DFT results

DFT-r2SCAN predicts that Zn2CuHf3 (P4/mmm) has a cohesive energy with SOC of 4.33 eV per atom.